Computed values

Within DFT (r2SCAN), an In atom (bonded to 6 O; 2.52 Å from the defect) at an O vacancy holding two H (charge +2; as one H on metal and a hydroxyl; the missing O was bonded to 4 In; nearest metals In at 2.1 Å, In at 2.2 Å, In at 2.3 Å, In at 2.3 Å and In at 3.4 Å) in amorphous In-Ga-Zn-O (In:Ga:Zn = 10:1:1) (remark: such values missed their lab check, which had only other elements; a learned potential made the glass) is found to have a quadrupole coupling constant C_Q of ¹¹⁵In of 273 MHz and an EFG tensor asymmetry of 0.62.

An In atom (bonded to 4 O; 3.72 Å from the defect) at interstitial H (charge -1; as H on metal; nearest metals In at 1.9 Å, In at 2.0 Å, In at 3.2 Å, In at 3.4 Å and In at 3.5 Å) in amorphous oxide of In and Ga in the atomic ratio 3:1 was studied in HSE06 on r2SCAN geometries (remark: such values missed their lab check, which had only other elements; a learned potential made the glass; usually not the lowest form at this charge), where its quadrupole coupling constant C_Q of ¹¹⁵In equals -367 MHz.

An In atom (bonded to 5 O; to 6 O without the defect; 2.45 Å from the defect) at an O vacancy (charge +2; the missing O was bonded to 2 In and 1 Ga; nearest metals In at 2.3 Å, Ga at 2.4 Å, In at 2.4 Å, In at 2.7 Å and Ga at 3.5 Å) in amorphous In-Ga-Zn-O (In:Ga:Zn = 2:1:1) was studied in DFT (r2SCAN) (remark: such values missed their lab check, which had only other elements; a learned potential made the glass; includes a lasting rearrangement of the glass), where its quadrupole coupling constant C_Q of ¹¹⁵In equals 124 MHz and its EFG tensor asymmetry equals 0.81.

Within DFT (r2SCAN), an In atom (bonded to 5 O at 2.05 to 2.19 Å) in amorphous oxide of In and Zn in the atomic ratio 5:1 (no defects, quench #2) (remark: such values missed their lab check, which had only other elements; a learned potential made the glass) is found to have a quadrupole coupling constant C_Q of ¹¹⁵In of -193 MHz and an EFG tensor asymmetry of 0.60.